Q: What does DFT-r2SCAN give for CoBa2PO6 (No. 225) (on the lattice of Sr2CoPO6)?
A: The net magnetic moment is 0.4 μB per atom.

Q: What does DFT-PBEsol give for titanium monosulfide (No. 194) (at 3 GPa)?
A: The mean Fermi velocity is 2.831 10⁵ m/s.

Q: What does DFT-PBEsol give for the cadmium zinc telluride CdZn6Te7 (No. 160)?
A: The volume is 29 Å³ per atom.

Task: estimate the PBEsol+SOC result for the barium vanadium oxide Ba2VO3 (No. 12).
Answer: largest spin moment on one atom 2.237 μB and largest orbital moment on one atom, in size 0.035 μB

Task: estimate the DFT-r2SCAN result for the platinum indium germanide Pt5InGe (No. 123).
Answer: bulk modulus 211 GPa

Q: What does mTASK give for gadolinium scandate (No. 194)?
A: The mean electron effective mass is 0.93 electron masses.

Task: estimate the PET-MAD-S 1.6 (machine-learned potential) result for the yttrium lutetium aluminum nitride Y3Lu3Al2N (No. 42) (remark: without LO-TO splitting).
Answer: highest zone-center phonon frequency 446 cm⁻¹

Task: estimate the DFT-r2SCAN result for the Nb-Ni-Bi compound Nb2NiBi (No. 11).
Answer: formation energy 0.1 eV per atom

Q: What does DFT-r2SCAN give for Ru5Ge (Cmmm)?
A: The density of states within about 0.2 eV of the Fermi level is 1.015 states/eV per atom.

Q: What does DSH give for the sodium titanium selenide NaTiSe4 (No. 14)?
A: The calculated smallest direct gap is 1.972 eV.

Task: estimate the DFT-r2SCAN result for tetragonal dichromium boride (-2% biaxial strain in the (001) plane).
Answer: density of states within about 0.2 eV of the Fermi level 0.715 states/eV per atom, energy relative to the unstrained cell 14.08 meV/atom and mean in-plane stress, positive in tension -12.52 GPa

Q: What does DFT-PBEsol give for the titanium bismuth oxide TiBiO3 (No. 221)?
A: The bulk modulus is 194 GPa.